1. tetragonal HfIn3Sc2 (P4/mmm, #123): TPSS (remark: doubtful: the cells may be in different spin or electronic states, so their differences needn't come from the stated change) density of states within about 0.4 eV of the Fermi energy 0.846 states/eV per atom
2. LaZn3Al (I4mm): rMS-RPBEl E_f -0.38 eV/atom
3. Ta5Fe (P4/mmm): MACE-MPA-0 (machine-learned potential) lowest Γ-point phonon frequency excluding acoustic modes (imaginary reported as negative) 58.11 cm⁻¹
4. cubic GaNTi3 (Pm-3m, #221): HISS volume 13.4 Å3/atom
5. orthorhombic AlNbO4 (Cmmm, #65): DFT (PBEsol) conduction-band effective mass 0.84 m0
6. tetragonal Al4GeNi (P4/mmm, #123): DFT-LDA density of states within about 0.2 eV of the Fermi energy 0.311 states/eV per atom
7. orthorhombic HRbSn (Ama2, #40), on the lattice of KSnH: PET-OMAD-S (machine-learned potential) (remark: without LO-TO splitting) top zone-centre optical mode 1484 cm⁻¹
8. tetragonal CoCu3Ti4 (P4mm, #99): DFT-LDA density of states within about 0.2 eV of the Fermi energy 0.803 states/eV per atom
9. rhombohedral CsF6Os (R-3, #148), -1.5% uniaxial strain along [1-100]: HSE06 hybrid DFT net magnetic moment μ 0.38 μB/atom
10. hexagonal CuPt2 (P6_3/mmc, #194): DFT (PBEsol) ab-plane electron-phonon resistivity at room temperature 5.564 μΩ·cm, phonon resistivity ρph parallel to c at room temperature 8.792 μΩ·cm, e-ph coupling constant 0.267, average distance an electron travels between collisions at room temperature 10.47 nm
11. C11b AlCr2, +1.6% biaxial strain in the (110) plane: optB88-vdW volume 12.8 Å3/atom
12. SrCaCu2Si2 (P4mm): HSE12s+SOC density of states within about 0.2 eV of the Fermi energy 0.400 states/eV per atom